## interstitial Ru in amorphous Nb₂O₅, charge state q = +3, arithmetic mean over cells
PBEsol on r2SCAN geometries results
remark: not checked against measurements; a learned potential made the glass
migration energy barrier to a distance of 10 Å, referenced to the lowest site: 2.36 eV

## isolated Na atom dissolved in compacted a-SiO₂, charge state q = +1, arithmetic mean over cells
PBEsol on r2SCAN geometries results
remark: not checked against measurements; the glass is a bond-switching model
migration energy barrier to a distance of 10 Å, referenced to the lowest site: 0.92 eV

## an extra Li atom in amorphous SiO2 with one OH group to six Si, charge +1, mean over cells
DFT (r2SCAN) results
remark: not checked against measurements; the glass is a bond-switching model
migration energy barrier to a distance of 10 Å, referenced to the lowest site: 0.78 eV

## single Ga atom inserted into an amorphous SiCN:H network with 39 at.% H, charge state q = 0, arithmetic mean over cells
PBEsol on r2SCAN geometries results
remark: not checked against measurements; the glass is a bond-switching model; a lower path may be missing; charge or spin leaves the guest in some cells
migration energy barrier to a distance of 10 Å, referenced to the lowest site: 1.50 eV

## interstitial Na in amorphous AlN, charge state q = +1, arithmetic mean over cells
HSE06 on r2SCAN geometries results
remark: not checked against measurements; a learned potential made the glass; a lower path may be missing
migration energy barrier to a distance of 10 Å, referenced to the lowest site: 3.13 eV

## K interstitial in hydrogenated amorphous silicon nitride (a-SiN:H, 20 at.% H), charge state q = 0, arithmetic mean over cells
PBEsol on r2SCAN geometries results
remark: not checked against measurements; the glass is a bond-switching model; charge or spin leaves the guest in some cells; a lower path may be missing; the guest binds to a flaw of the glass in some cells
migration energy barrier to a distance of 10 Å, referenced to the lowest site: 2.06 eV

## an extra Na atom in amorphous sp²-bonded BN, charge +1, mean over cells
DD-PBE0 on r2SCAN geometries results
remark: not checked against measurements; the glass is a bond-switching model
migration energy barrier to a distance of 10 Å, referenced to the lowest site: 1.59 eV

## single Li atom inserted into an amorphous SiCN:H network with 21 at.% H, charge state q = 0, arithmetic mean over cells
r2SCAN+rVV10 on r2SCAN geometries results
remark: not checked against measurements; the glass is a bond-switching model; charge or spin leaves the guest in some cells; the guest binds to a flaw of the glass in some cells
migration energy barrier to a distance of 10 Å, referenced to the lowest site: 1.24 eV

## an extra Cu atom in amorphous Sc2O3, charge +1, mean over cells
DFT (r2SCAN) results
remark: not checked against measurements; a learned potential made the glass
migration energy barrier to a distance of 10 Å, referenced to the lowest site: 1.49 eV

## additional Cu atom in F-doped silica glass (SiOF) with 7% F, charge state q = +1, arithmetic mean over cells
DD-PBE0 on r2SCAN geometries results
remark: not checked against measurements; the glass is a bond-switching model
migration energy barrier to a distance of 10 Å, referenced to the lowest site: 0.53 eV

## an extra Co atom in amorphous GeSe2, charge +1, mean over cells
DD-PBE0 on r2SCAN geometries results
remark: not checked against measurements; a learned potential made the glass; the guest binds to a flaw of the glass in some cells
migration energy barrier to a distance of 10 Å, referenced to the lowest site: 0.99 eV

## interstitial Co in amorphous CaMgSi₂O₆, charge state q = 0, arithmetic mean over cells
DFT (r2SCAN) results
remark: not checked against measurements; a learned potential made the glass; an electronic state is unsure
migration energy barrier to a distance of 10 Å, referenced to the lowest site: 2.11 eV

## an extra Ru atom in hydrogenated amorphous silicon carbide (SiC:H) with 42% H, charge 0, mean over cells
DD-PBE0 on r2SCAN geometries results
remark: not checked against measurements; the glass is a bond-switching model; an electronic state is unsure
migration energy barrier to a distance of 10 Å, referenced to the lowest site: 3.71 eV

## interstitial Cs in amorphous Al₂O₃, charge state q = +1, arithmetic mean over cells
HSE06 on r2SCAN geometries results
remark: not checked against measurements; a learned potential made the glass; a lower path may be missing
migration energy barrier to a distance of 10 Å, referenced to the lowest site: 5.76 eV

## excess Pb atom dissolved in porous OSG (SiCOH) at two methyl groups per three Si, charge state q = +1, arithmetic mean over cells
DD-PBE0 on r2SCAN geometries results
remark: not checked against measurements; the glass is a bond-switching model; a saddle is unconfirmed
migration energy barrier to a distance of 10 Å, referenced to the lowest site: 0.80 eV

## excess K atom dissolved in P-doped SiO2 glass with P:Si of 1:8, charge state q = +1, arithmetic mean over cells
PBEsol on r2SCAN geometries results
remark: not checked against measurements; the glass is a bond-switching model
migration energy barrier to a distance of 10 Å, referenced to the lowest site: 0.95 eV

## interstitial Mg in amorphous In₂O₃, charge state q = +2, arithmetic mean over cells
PBEsol on r2SCAN geometries results
remark: not checked against measurements; a learned potential made the glass
migration energy barrier to a distance of 10 Å, referenced to the lowest site: 1.84 eV

## a-SiOC with 9% C and no H, with a single Al interstitial, charge state q = 0, arithmetic mean over cells
DD-PBE0 on r2SCAN geometries results
remark: not checked against measurements; the glass is a bond-switching model; charge or spin leaves the guest in some cells
migration energy barrier to a distance of 10 Å, referenced to the lowest site: 3.33 eV

## an extra Sc atom in amorphous InGaZnO4, charge +3, mean over cells
PBEsol on r2SCAN geometries results
remark: not checked against measurements; a learned potential made the glass; a lower path may be missing
migration energy barrier to a distance of 10 Å, referenced to the lowest site: 2.88 eV

## interstitial Sb in amorphous InGaZnO₄, charge state q = +5, arithmetic mean over cells
DD-PBE0 on r2SCAN geometries results
remark: not checked against measurements; a learned potential made the glass; a saddle is unconfirmed; a lower path may be missing
migration energy barrier to a distance of 10 Å, referenced to the lowest site: 5.80 eV

## interstitial Na in amorphous SrTiO₃, charge state q = +1, arithmetic mean over cells
r2SCAN+rVV10 on r2SCAN geometries results
remark: not checked against measurements; a learned potential made the glass
migration energy barrier to a distance of 10 Å, referenced to the lowest site: 1.66 eV

## interstitial Sc in amorphous Si₃N₄, charge state q = +1, arithmetic mean over cells
DFT (r2SCAN) results
remark: not checked against measurements; a learned potential made the glass; the guest binds to a flaw of the glass in some cells; a lower path may be missing
migration energy barrier to a distance of 10 Å, referenced to the lowest site: 4.71 eV

## one Al interstitial in carbon-doped oxide (SiCOH) with one in four bridges being CH₂, charge state q = +1, arithmetic mean over cells
DFT (r2SCAN) results
remark: not checked against measurements; the glass is a bond-switching model; an electronic state is unsure
migration energy barrier to a distance of 10 Å, referenced to the lowest site: 3.36 eV

## excess K atom dissolved in porous OSG (SiCOH) at two methyl groups per three Si, charge state q = 0, arithmetic mean over cells
r2SCAN+rVV10 on r2SCAN geometries results
remark: not checked against measurements; the glass is a bond-switching model; charge or spin leaves the guest in some cells
migration energy barrier to a distance of 10 Å, referenced to the lowest site: 0.33 eV